Compound	System	Functional	Remark	QCC C_Q for Zn-67 [MHz]
a-InGaZnO₄ obtained at a quenching rate of 270 K ps⁻¹	Zn atom (bonded to 4 O at 1.99 to 2.05 Å), melt-quench model no. 4, without defects	LAK on r2SCAN geometries	such values missed their lab check; a learned potential made the glass	23.3